Crystal & Case & Method & Remark & Energy relative to 0.75 perovskite SrTiO3 + 0.25 perovskite SrHfO3 [meV per formula unit] \\
\hline
periodic (001) heterostructure of alternating SrTiO$_3$ and SrHfO$_3$ perovskite layers & alternating layers 3 and 1 cation planes thick, mechanically free & r2SCAN+rVV10 & not checked against measurements & 40.7 \\